DFT results

LDA+U predicts that FeOCl (P2/c) (-1% uniaxial strain along [100]) (remark: doubtful: it includes the strain energy of another functional's geometry) has a strain energy per atom of -5.128 meV atom⁻¹.

rigid-ion Morse (force field) gives ordered Zr$_{0.25}$Ti$_{0.75}$O$_2$ (P2) (+1.6% strain along the [001] axis, no transverse cell relaxation) a strain energy per atom of 3.462 meV atom⁻¹ and an axial stress under uniaxial loading (tensile positive) of 6.260 GPa.

CHGNet 0.3.0 (machine-learned potential) gives LaLuO$_3$ (P3m1) (shear strain of +4.5% between the [0001] and [1-100] directions) a strain energy per atom of 4.826 meV atom⁻¹ and a stress in shear of 2.126 GPa.

SevenNet-0 (machine-learned potential) gives FeSi-type RuSi (biaxial ε$_∥$ = +1.2%, (001) plane) a strain energy per atom of 1.769 meV atom⁻¹ and an average in-plane normal stress (+ tensile, − compressive) of 1.879 GPa.